First-principles data

Formula & Symmetry & Case & Theory & Result \\
\hline
GaSc$_{2}$Cu$_{3}$O$_{6}$ & P6$_{3}$/mcm, no. 193 & - & r2SCAN+U & volume 12.2 Å³/atom \\
Mg2SnN & Pbcm & (001) surface & r2SCAN & surface energy 0.79 J/m2 \\
Rb3Ba4AgHf2Zr2Nb4O24 & Cmm2 & - & r2SCAN & energy of formation -3.09 eV/atom \\
NiLi$_{2}$O$_{3}$ & C2/m, no. 12 & temperature: 300 & Boltzmann equation in PET-MAD, on a structure that the potential relaxed and DFT didn't & mean lattice thermal conductivity at 300 K by the Boltzmann equation in a learned potential 12.05 W/(m K); lattice thermal conductivity in its best direction at 300 K by the Boltzmann equation in a learned potential 15.27 W/(m K); lattice thermal conductivity in its worst direction at 300 K by the Boltzmann equation in a learned potential 7.33 W/(m K); ratio of the best direction's lattice thermal conductivity to the worst's at 300 K by the Boltzmann equation in a learned potential 2.08; mean lattice thermal conductivity with one isotope of each element at 300 K by the Boltzmann equation in a learned potential 12.31 W/(m K); mean width of the phonons, as a share of their frequency, at 300 K by the Boltzmann equation in a learned potential 2.20 % \\
NiGe2O5 & R3 & - & r2SCAN+U & net moment 0.00 μB/atom \\
TiV2C3 & C2/m & - & r2SCAN & density 5.55 g/cm³; energy above competing phases 44 meV/atom; cohesive energy 6.83 eV/atom; states at Fermi level 0.46 per eV per atom \\
CsRbMgCd2Te4 & Pbam & (010) surface & r2SCAN+rVV10 & surface energy 0.33 J/m2 \\
BiLaO$_{4}$ & C2/c, no. 15 & - & r2SCAN+rVV10 & net moment 0.00 μB/atom \\